{"formula": "near-interface Si DB (back bonds to 2 Si + 1 O) in HfO₂/SiO₂/Si(001) model 2", "case": "0.5 Å into the Si from interface 1, the upper (001) face of Si against SiO2, total charge -1, reaction: Si-H + H in a bond of the channel → bare Si + H2", "xc": "DFT-HSE06", "remark": "one path at one site in one model; the bonds that change differ from those named; an end point may not be fully relaxed; this method missed its lab check", "energy of the transition state relative to the neutral dangling bond alone, H2 in the gas and an electron at the conduction edge of Si [eV]": 1.09}